First-principles data

- monoclinic Ni₄Mg₃P₄ (C2/m, No. 12), neutral Mg vacancy defect (6-fold site), 33-atom cell, from the pure elements: HSE06 (remark: doubtful: it includes the strain energy of another functional's geometry) defect formation energy 1.51 eV
- orthorhombic PbCoIrMn (Imm2, No. 44): r2SCAN bulk modulus B_0 156 GPa
- triclinic Ti₂CN (P-1, No. 2), neutral C vacancy defect (site 1 of 2), 24-atom cell, from the pure elements: HSE06 (remark: doubtful: it includes the strain energy of another functional's geometry) defect formation energy 1.22 eV
- cubic IrV₂Ti (F-43m, No. 216), neutral Ir vacancy defect, 32-atom cell, from the pure elements: r2SCAN (remark: doubtful: the cells may be in different spin or electronic states, so their differences needn't come from the stated change) defect formation energy 3.90 eV
- monoclinic ordered Hf₁.₅Zr₂.₅C₂SO (Pm, No. 6): SevenNet-l3i5 (machine-learned potential) bulk modulus B_0 192 GPa
- Nb4AuSiC2 (P-6m2), (11-20) surface, 4.8 Å film: HSE06 (remark: doubtful: it includes the strain energy of another functional's geometry) surface energy per unit area 2.41 J m⁻²
- Sc3Pd2In3 (P-62m), (10-10) surface, 12.8 Å film: r2SCAN surface energy per unit area 1.53 J m⁻²
- Al₂Hf₃, slab cut parallel to the (100) plane, about 11 Å thick, with In for the outermost Al: PBEsol mean nearest-neighbour (NN) spacing 2.787 Å, vertical distance between the top and bottom atoms 10.25 Å, minimum distance d_min from a substitution site to any atom in the rest of the slab 2.842 Å